r2SCAN predicts that HoY7O12 (I2_12_12_1) (remark: 4f moments left out) has a magnetic moment of 0.0 μB per atom.

r2SCAN+rVV10 predicts that the CaCu5-type SrPt5 (21-30) surface has a surface energy of 1.9 J/m².

r2SCAN gives the (112) surface of Fe3Co4 (I4/mmm) a WF of 4.5 eV.

r2SCAN+rVV10 predicts that the (111) surface of GaSb2Te (P4/mmm) has a surface energy of 0.5 J/m².